| formula | space group | system | functional | remark | calculated energy band gap [eV] |
|---|---|---|---|---|---|
| RuAgCu2 | P3m1, #156 | (11-20)-oriented surface, 4.0 Å film | HSE06 | - | 0.0 |
| CaCoSb2 | P4/nmm | (100) surface, 8.5 Å film | HISS | - | 0.0 |
| CoNiP | P4/nmm, #129 | - | vdW-DF2 | - | 0.0 |
| Rh3Al4 | R-3m, #166 | (10-11)-oriented surface, 10.7 Å film | PBEsol | - | 0.0 |
| AlGaSe2 | Cm, #8 | - | DD-RSH-CAM | - | 2.3 |
| ZrTa5C6 | Cmmm, #65 | (010)-oriented surface, 20.1 Å film | mTASK | - | 0.0 |
| IrCo2Al | P4/mmm, #123 | - | r2SCAN+rVV10 | - | 0.0 |
| CaLaNiCu | Amm2, #38 | (010)-oriented surface, 7.9 Å film | MS0 | - | 0.0 |
| Sn2S3Te | Pmc21 | - | HSE06+D3(BJ) | doubtful | 0.3 |
| FeCo2SiGe | Pmma, #51 | - | r2SCAN | - | 0.0 |
| Ti7Rh | Immm, #71 | (100)-oriented surface, 4.6 Å film | HSE06 | - | 0.0 |
| NiCuTe | P4/nmm, #129 | (001)-oriented surface, 17.3 Å film | HSE06 | - | 0.0 |
| Rh4Ni | I4/m | (101) surface, 9.4 Å film | rev-vdW-DF2 | - | 0.0 |
| IrAsTe | Pca21, #29 | (010)-oriented surface, 6.2 Å film | HISS+SOC | doubtful: the step to a band edge, which was taken from another method's bands, may not hold here | 1.6 |
| WMoSTe3 | P21/m, #11 | sheet, 1 layer | rev-vdW-DF2 | - | 1.2 |
| Cs5AgO2Te | P4/mmm | - | HSE06 | - | 2.2 |